crystal, case, functional, remark, nearest-neighbour distance from the molecule's H to surface Zr [angstrom], adsorbate net charge from Bader analysis [e]
"hydroxylated monoclinic ZrO2(-111), with 4.5 bridging OH per nm², carrying the product of O-H* + MoO2Cl2 → O-MoO2Cl* + HCl", "H2 adsorbed, 1.33 nm² cell", r2SCAN+rVV10, the precursor's own reaction is doubtful, 2.55, 0.01